compound	functional	shortest interatomic distance to Cu at the equilibrium adsorption site (lowest in energy) [Å]	adatom z coordinate at its ground-state site, with the clean surface's topmost atom at z = 0 [Å]	Bader charge at the most stable site [e]	unsigned Hirshfeld spin moment of the adatom in its ground-state adsorption site [Bohr magnetons]	energy cost of moving from the fcc to the hcp hollow [eV]
a single Ag adatom on Cu(111) under 3% of biaxial compression	r²SCAN+rVV10	2.54	2.06	0.07	0.00	0.006